Computed values

crystal & symmetry & theory & result \\
\hline
Pd$_4$TiMg$_3$ & P4/mmm & r2SCAN & ⟨V$_{Bader}$⟩(Mg) 5.6 Å³; ⟨V$_{Bader}$⟩(Ti) 9.7 Å³; ⟨V$_{Bader}$⟩(Pd) 25.0 Å³ \\
Rb3Nd2PmS6 & C2/m & r2SCAN+rVV10 & ⟨V$_{Bader}$⟩(Rb) 27.8 Å³; ⟨V$_{Bader}$⟩(Nd) 19.3 Å³; ⟨V$_{Bader}$⟩(Pm) 18.7 Å³; ⟨V$_{Bader}$⟩(S) 34.3 Å³ \\
Ga$_2$BaSb$_2$ & R$\bar{3}$m & r2SCAN+rVV10 & ⟨V$_{Bader}$⟩(Ba) 29.1 Å³; ⟨V$_{Bader}$⟩(Ga) 21.8 Å³; ⟨V$_{Bader}$⟩(Sb) 40.5 Å³ \\
CaAu4InGa2 & R-3m & r2SCAN & ⟨V$_{Bader}$⟩(Ca) 14.0 Å³; ⟨V$_{Bader}$⟩(Au) 25.3 Å³; ⟨V$_{Bader}$⟩(In) 18.3 Å³; ⟨V$_{Bader}$⟩(Ga) 15.4 Å³ \\
Ir$_2$MgY$_2$ & Immm & r2SCAN & ⟨V$_{Bader}$⟩(Y) 15.7 Å³; ⟨V$_{Bader}$⟩(Mg) 6.8 Å³; ⟨V$_{Bader}$⟩(Ir) 33.1 Å³ \\
Na3Ag3MgBr8 & R-3m & r2SCAN+rVV10 & ⟨V$_{Bader}$⟩(Na) 9.3 Å³; ⟨V$_{Bader}$⟩(Ag) 20.1 Å³; ⟨V$_{Bader}$⟩(Mg) 6.1 Å³; ⟨V$_{Bader}$⟩(Br) 36.1 Å³ \\
Au$_2$PtHf & Pmmn & r2SCAN & ⟨V$_{Bader}$⟩(Hf) 12.2 Å³; ⟨V$_{Bader}$⟩(Pt) 19.7 Å³; ⟨V$_{Bader}$⟩(Au) 18.8 Å³ \\
V6GaAl & Amm2 & r2SCAN & ⟨V$_{Bader}$⟩(V) 12.9 Å³; ⟨V$_{Bader}$⟩(Ga) 17.4 Å³; ⟨V$_{Bader}$⟩(Al) 14.8 Å³ \\
TcVSe$_4$ & Cm & r2SCAN+rVV10 & ⟨V$_{Bader}$⟩(V) 9.1 Å³; ⟨V$_{Bader}$⟩(Tc) 14.2 Å³; ⟨V$_{Bader}$⟩(Se) 24.6 Å³ \\
Sc2RhSn & P4/mmm & r2SCAN & ⟨V$_{Bader}$⟩(Sc) 11.6 Å³; ⟨V$_{Bader}$⟩(Rh) 24.9 Å³; ⟨V$_{Bader}$⟩(Sn) 30.4 Å³ \\
Ga$_2$Ru$_2$BaC & P4/mmm & r2SCAN & ⟨V$_{Bader}$⟩(Ba) 24.1 Å³; ⟨V$_{Bader}$⟩(Ru) 17.0 Å³; ⟨V$_{Bader}$⟩(Ga) 17.9 Å³; ⟨V$_{Bader}$⟩(C) 10.4 Å³ \\
Ir$_3$Fe$_2$ & R$\bar{3}$m & r2SCAN & ⟨V$_{Bader}$⟩(Fe) 10.3 Å³; ⟨V$_{Bader}$⟩(Ir) 15.7 Å³ \\